Simulation summary

[r²SCAN] ordered Mg0.25Cd0.75F2 in Immm: static dielectric constant κ = 7
[SevenNet-0 (machine-learned potential)] ZrV2C2 in R-3m, with the lattice vectors of TaV2C2 (remark: without LO-TO splitting): highest optical phonon frequency at Γ = 580 1/cm
[MS2] V2PdC in R3m: calculated VBM–CBM gap = 0.0 eV
[GGA-PBEsol] ordered ZnS0.5Se0.5 in P3m1, -0.5% (0001) biaxial strain: energy difference ΔE with respect to the unstrained lattice = 0.562 meV/atom, half-trace of the in-plane stress tensor (compression negative) = -0.707 GPa
[r²SCAN] K2NiF4-type Rb2MgF4 in I4/mmm, +3% uniaxial strain along [100]: energy difference ΔE with respect to the unstrained lattice = 3.126 meV/atom, tension-positive uniaxial stress = 2.003 GPa
[PET-OMat-S+D3(BJ) (machine-learned potential)] Sr2H4SeS3 in Cm, uniaxially strained by -2% along [001] (remark: without LO-TO splitting): highest optical phonon frequency at Γ = 2615 1/cm
[r²SCAN] SmIrPt in Imma: calculated VBM–CBM gap = 0.0 eV
[MACE-MPA-0 (machine-learned potential)] TaMo2Pt in P42/mmc: Voigt–Reuss–Hill shear modulus = 81.51 GPa, E_VRH = 222.5 GPa, elastic constant C11 = 455.4 GPa, elastic constant C12 = 188.0 GPa, elastic constant C13 = 188.2 GPa, elastic constant C33 = 429.4 GPa
[r²SCAN] Al5N2P3 in R3m: average electron effective mass = 0.22 m_0
[WC] CsRb2MnO4 in I-4: maximum atom-resolved spin moment = 1.563 Bohr magnetons
[LDA] NbSiAs in P4/nmm, -2% (110) biaxial strain: density of states within about 0.2 eV of the Fermi energy = 0.200 states/eV per atom
[HISS] VNi in P4/mmm: K_0 = 237 GPa
[r²SCAN] BaPt2Cd in R-3m (remark: without LO-TO splitting): highest optical phonon frequency at Γ = 186 1/cm
[r²SCAN+D4] Ba2ZnH6 in P-3m1, +1.2% (0001) biaxial strain: energy difference ΔE with respect to the unstrained lattice = 1.345 meV/atom, half-trace of the in-plane stress tensor (compression negative) = 1.346 GPa
[PET-OMat-S (machine-learned potential)] CdZnSn2Bi4 in I-4, at 4.5 GPa: V/N = 34 Å³/atom
[GGA-PBEsol] YRhAuCd in Pmmm (remark: without LO-TO splitting): highest optical phonon frequency at Γ = 180 1/cm